Simulation summary

Task: estimate the HSE06+D3(BJ) result for C8H10N2O6 (P1, #1).
Answer: calculated electronic band gap 4.41 eV

Task: estimate the rVV10 result for PbFe4As10O22 (P-1) (+0.5% biaxial strain in the (001) plane) (remark: not the ground state).
Answer: highest spin moment of any atom 3.922 μB, strain energy per atom 0.125 meV per atom and direction-averaged in-plane stress σip (positive for tension) 0.275 GPa